First-principles data

[revPBE] Ti4C3N (Pm-3m, #221) (remark: doubtful: it includes the strain energy of another functional's geometry): mixing energy relative to TiC and TiN in the Fm-3m structure = -32.39 meV/atom